| Compound | Space group | Case | Functional | Result |
|---|---|---|---|---|
| Ag3 Pd4 | Immm, no. 71 | - | revTPSS | formation energy per atom -0.04 eV per atom |
| ordered Mg0.5Zn0.5Te0.5S0.5 | P3m1, no. 156 | (10-10) slab | r2SCAN+rVV10 | surface energy σ 0.51 J m-2 |
| Ba2 Ga1 In1 O5 | Imma, no. 74 | - | r2SCAN | bulk modulus B0 111 GPa |
| Al1 Se3 Si1 | P-31m, no. 162 | - | r2SCAN | r2SCAN-calculated ε_inf 6.49 |
| SrDy2O4 | Pnma | - | r2SCAN0 | formation energy per atom -3.67 eV per atom |
| alpha-CF4 | - | (001) slab | r2SCAN+rVV10 | surface energy σ 0.09 J m-2 |
| Ge1 Mo1 O4 | C2/m, no. 12 | (001) slab | r2SCAN | surface energy σ 0.90 J m-2 |
| Be1 Mg1 P4 Sn2 | I-4, no. 82 | - | BSE on r2SCAN | X-ray linear dichroism (XLD) at the phosphorus K edge 0.04 Mb; BSE core-exciton binding energy of the first P K-edge peak 0.2 eV |